First-principles data

| compound | symmetry | case | experimental value | functional | remark | result |
|---|---|---|---|---|---|---|
| PtIrNbW | Pmm2, No. 25 | - | - | DFT (r2SCAN) | - | density of electronic states g(E) within roughly 0.2 eV on either side of the Fermi level 0.656 states/eV per atom; average Fermi velocity 4.593 10⁵ m/s |
| BaCaAl8 | Cmmm | - | - | DFT-PBE | - | density of electronic states g(E) within roughly 0.2 eV on either side of the Fermi level 0.261 states/eV per atom |
| hexagonal FeTe | - | -1% uniaxial strain along [0001] | unstrained FeTe (P4/nmm): ordered moment = 2 μB (for Fe, approximate, slightly off-stoichiometric) | PBE+rVV10L | - | density of electronic states g(E) within roughly 0.2 eV on either side of the Fermi level 0.807 states/eV per atom; average Fermi velocity 3.565 10⁵ m/s; spin polarization P close to the Fermi level -7.87 %; largest atomic spin magnetic moment 1.553 Bohr magnetons |
| NbTaTiC3 | I4mm, No. 107 | -1.6% biaxial strain in the (001) plane | - | MS2 | - | density of electronic states g(E) within roughly 0.2 eV on either side of the Fermi level 0.318 states/eV per atom |
| TaVC2 | P4/mmm, No. 123 | - | - | WC | - | density of electronic states g(E) within roughly 0.2 eV on either side of the Fermi level 0.491 states/eV per atom; average Fermi velocity 5.295 10⁵ m/s |
| TiIr3Si3Ge | Pm | - | - | TPSS | - | density of electronic states g(E) within roughly 0.2 eV on either side of the Fermi level 0.477 states/eV per atom |
| TiMoN | I-4m2 | +1.6% biaxial strain in the (001) plane, other dimensions held | - | DFT (r2SCAN) | - | density of electronic states g(E) within roughly 0.2 eV on either side of the Fermi level 0.530 states/eV per atom; E_strain 11.04 meV atom⁻¹; mean in-plane stress (negative in compression) 8.945 GPa |
| PdPt3GeSi3 | Pm, No. 6 | - | - | DFT-PBE | - | density of electronic states g(E) within roughly 0.2 eV on either side of the Fermi level 0.233 states/eV per atom |
| HfNb2MoN4 | P2/m | - | - | optB88-vdW | - | density of electronic states g(E) within roughly 0.2 eV on either side of the Fermi level 0.268 states/eV per atom |
| CrZn2Te3 | Imm2 | at 6 GPa | - | DFT-PBEsol | - | density of electronic states g(E) within roughly 0.2 eV on either side of the Fermi level 0.350 states/eV per atom; spin polarization P close to the Fermi level 100 %; largest atomic spin magnetic moment 4.067 Bohr magnetons |
| MnHgTe2 | P-4m2, No. 115 | - | - | DFT-PBE | not the ground state; doubtful | density of electronic states g(E) within roughly 0.2 eV on either side of the Fermi level 0.105 states/eV per atom; spin polarization P close to the Fermi level 6.69 % |
| PtSnNbS6 | Cm, No. 8 | -0.8% biaxial strain in the (010) plane | - | PBE+D3(BJ) | - | density of electronic states g(E) within roughly 0.2 eV on either side of the Fermi level 0.405 states/eV per atom; E_strain 0.835 meV atom⁻¹; mean in-plane stress (negative in compression) -0.700 GPa |